{"compound": "bct Sn", "space_group": "I4/mmm", "method": "r2SCAN+rVV10", "density of states N(E) averaged over approximately E_F ± 0.4 eV [states/eV per atom]": 0.516}